Within N12, tetragonal ZrNi<sub>5</sub>Al<sub>4</sub>(110) surface in P4/mmm (6.1 Å thick layer) is found to have a density of electronic states g(E) within roughly 0.2 eV on either side of the Fermi level of 0.661 states/eV per atom.
tetragonal Ti<sub>2</sub>CoCu(110) surface in P4mm (8.6 Å thick layer) was studied in PBEsol, where its density of electronic states g(E) within roughly 0.2 eV on either side of the Fermi level equals 1.186 states/eV per atom, its highest spin magnetic moment among all atomic sites equals 0.000 Bohr magnetons and its DOS spin polarization near E<sub>F</sub> equals -14.30 %.
Within HSE06, a film with its surfaces parallel to the (001) planes of Au<sub>5</sub>Zn<sub>2</sub>Ga<sub>2</sub> (~10 Å thick, indexed on the ordered crystal's axes) (remark: doubtful) is found to have a density of electronic states g(E) within roughly 0.2 eV on either side of the Fermi level of 0.206 states/eV per atom.
cubic Ta<sub>3</sub>Ga<sub>2</sub>N(001) surface in P4<sub>1</sub>32 (3.5 Å thick layer) was studied in PBEsol, where its density of electronic states g(E) within roughly 0.2 eV on either side of the Fermi level equals 0.714 states/eV per atom.
tetragonal Mg<sub>4</sub>ScSe<sub>5</sub> in I4/mmm was studied in PBEsol, where its density of electronic states g(E) within roughly 0.2 eV on either side of the Fermi level equals 0.232 states/eV per atom.
Within LDA, a nanosheet of orthorhombic AuF<sub>2</sub> in Cmce (number of layers: 2) (remark: doubtful: the k-mesh, or the interpolation on it, may be too coarse) is found to have a density of electronic states g(E) within roughly 0.2 eV on either side of the Fermi level of 0.394 states/eV per atom.
monoclinic Ta<sub>3</sub>V<sub>2</sub>C<sub>5</sub> in C2/m was studied in HSE06, where its density of electronic states g(E) within roughly 0.2 eV on either side of the Fermi level equals 0.216 states/eV per atom.
Within PBEsol, tetragonal CsF<sub>2</sub>(001) surface in I4/mmm (7.1 Å thick layer) is found to have a density of electronic states g(E) within roughly 0.2 eV on either side of the Fermi level of 1.873 states/eV per atom.